{"compound": "ordered Rb₀.₅Na₃.₅CoO₃", "space_group": "#12", "method": "r2SCAN+U", "rms displacement at 298 K (Rb, a) [Å]": 0.174, "rms displacement at 298 K (Rb, b) [Å]": 0.179, "rms displacement at 298 K (Rb, c) [Å]": 0.176, "rms displacement at 298 K (Na, a) [Å]": 0.127, "rms displacement at 298 K (Na, b) [Å]": 0.120, "rms displacement at 298 K (Na, c) [Å]": 0.123}
{"compound": "potassium dithioferrate", "space_group": "#15", "method": "DFT (r2SCAN)", "rms displacement at 298 K (S, a) [Å]": 0.145, "rms displacement at 298 K (S, b) [Å]": 0.149, "rms displacement at 298 K (S, c) [Å]": 0.123}